| Compound | Case | Method | Remark | BE(Si 2p3/2) relative to E_vac of the surface prior to adsorption (single-line experimental calibration) [eV] | ΔEB(Si 2p3/2) relative to the substrate line [eV] |
|---|---|---|---|---|---|
| Si(100)-(2×1) slab with one OH at the same end of every dimer in a row and one H at the opposite end | Si atom (in a molecule with no bond to the surface; bonded to O and 3 C) of intact adsorbed SiMe3(OMe), coverage 0.85 per nm² | HSE06 ΔSCF on r2SCAN+rVV10 geometries | its lab check passed, but had no case like this; the surface is metastable, as it has a lower form | 106.24 | 2.56 |